Computed values

rev-vdW-DF2 predicts that SiH<sub>2</sub>Cl<sub>2</sub> adsorption on the pristine WC(0001) slab with W termination (molecular adsorption, coverage 1.14 nm⁻²) (remark: the same calculation in r2SCAN+rVV10 missed its lab check; at best metastable, as a reacted form is lower in r2SCAN+rVV10) has an adsorption energy (negative if bound) of -2.78 eV.
optB88-vdW//rev-vdW-DF2 gives PtF6 adsorbed on Si-terminated PtSi(011) (axes b < a < c) precovered with 3.8 CH3 per nm² (1.58 nm² cell) (remark: the same calculation in rev-vdW-DF2 missed its lab check on clean surfaces; an adsorbed state may be short-lived; it may split as it lands) an adsorption energy (negative if bound) of -7.07 eV.
r2SCAN+rVV10//rev-vdW-DF2 gives N<sub>2</sub>* on CO-precovered Ru(0001), 9.8 CO nm⁻² (surface cell area 1.02 nm²) (remark: the same calculation in rev-vdW-DF2 missed its lab check on clean surfaces) an adsorption energy (negative if bound) of -0.78 eV and a change in adsorption energy from the clean surface (positive if weaker) of 0.06 eV.
RPBE-D3//r2SCAN+rVV10 gives WF<sub>6</sub> on bare beta-Si<sub>3</sub>N<sub>4</sub>(10-10) (molecular adsorption, coverage 0.76 nm⁻²) (remark: not checked against measurements; the gap nearly closes, so it's sensitive to the cell and method; at best metastable, as a reacted form is lower in r2SCAN+rVV10; a bond of the surface opens) an adsorption energy (negative if bound) of -2.61 eV.
vdW-DF2 gives adsorbed CpHf(NMe2)3 on an adsorbate-free Pd(111) surface (molecular adsorption, coverage 0.95 nm⁻²) (remark: the same calculation in r2SCAN+rVV10 missed its lab check) an adsorption energy (negative if bound) of -1.20 eV.
r2SCAN+rVV10//rev-vdW-DF2 gives the N<sub>2</sub>H<sub>4</sub> adsorbate on Rh(211) precovered with acetylacetonate (acac) at an areal density of 1.7 nm⁻² (1.78 nm² cell, acac: acetylacetonate) (remark: the same calculation in rev-vdW-DF2 missed its lab check on clean surfaces; the slab's lower magnetic state isn't used) an adsorption energy (negative if bound) of -2.06 eV.
RPBE-D3//r2SCAN+rVV10 predicts that EtOH adsorbed on hydroxylated MgO(111), with 13.1 bridging OH per nm² (molecular adsorption, coverage 1.09 nm⁻²) (remark: not checked against measurements) has an adsorption energy (negative if bound) of -0.69 eV.
RPBE//rev-vdW-DF2 gives N<sub>2</sub>* on C<sub>6</sub>H<sub>6</sub>-precovered Mo(110), 1.7 C<sub>6</sub>H<sub>6</sub> nm⁻² (surface cell area 1.75 nm²) (remark: the same calculation in rev-vdW-DF2 missed its lab check on clean surfaces) an adsorption energy (negative if bound) of -0.76 eV.
RPBE//rev-vdW-DF2 predicts that Cu(hfac)(cod) adsorbed on Al-terminated θ-CuAl2(001) precovered with 15.9 Al per nm² (1.83 nm² cell, cod: 1,5-cyclooctadiene, hfac: hexafluoroacetylacetonate) (remark: the same calculation in rev-vdW-DF2 missed its lab check on clean surfaces; the surface itself rearranges) has an adsorption energy (negative if bound) of -0.86 eV.
rev-vdW-DF2//r2SCAN+rVV10 gives acetic acid adsorbed on α-quartz SiO2(10-10) with 7.6 vicinal silanols per nm² (molecular adsorption, coverage 0.76 nm⁻²) (remark: the same calculation in r2SCAN+rVV10 missed its lab check) an adsorption energy (negative if bound) of -0.72 eV.
ωB97M-V//r2SCAN+rVV10 predicts that acetylacetone (enol) adsorbed on GaN(0001), with three F for every four top Ga atoms (molecular adsorption, coverage 0.95 nm⁻²) (remark: not checked against measurements; the slab has an unscreened polarization field; a bond of the surface opens) has an adsorption energy (negative if bound) of -2.85 eV.
optB88-vdW//rev-vdW-DF2 predicts that CH3 adsorbed on Al/Co-terminated CoAl(110) precovered with 6.6 Cl per nm² (0.91 nm² cell) (remark: the same calculation in rev-vdW-DF2 missed its lab check on clean surfaces) has an adsorption energy (negative if bound) of -1.47 eV and a change in adsorption energy from the clean surface (positive if weaker) of 0.71 eV.